{"compound": "GaNbZn2", "space_group": "P4/mmm, no. 123", "method": "r2SCAN", "density [g/cm³]": 8.14, "energy above competing phases [meV/atom]": -24, "cohesive energy [eV/atom]": 3.37, "states at Fermi level [per eV per atom]": 0.20}
{"compound": "Ca3SiBr2", "space_group": "Immm", "method": "r2SCAN", "formation energy [eV/atom]": -1.41}
{"compound": "AgZnAl", "space_group": "P21/m", "method": "r2SCAN", "formation energy [eV/atom]": -0.01}
{"compound": "MgRh2P", "space_group": "Pnma", "method": "r2SCAN", "bulk modulus [GPa]": 165}
{"compound": "CaLa2Se4 (112) surface", "space_group": "I-42d, no. 122", "method": "r2SCAN", "surface energy [J/m2]": 0.60}
{"compound": "Ba3O7Ru2", "space_group": "I4/mmm, no. 139", "system": "j: 0.31, double counting: following, bands: pbesol, kelvin: 600", "method": "PBEsol+DMFT at 600 K with J = 0.31 eV", "magnetic ions' share of the states at the poorer edge of the gap by DMFT, taken as 0 if there is no gap or a wide band sets it [%]": 0.00}
{"compound": "ZrTiCo", "space_group": "Imma", "method": "r2SCAN", "bulk modulus [GPa]": 126}
{"compound": "O3Pb2Rb2 (310) surface", "space_group": "I213, no. 199", "method": "r2SCAN", "surface energy [J/m2]": 0.40}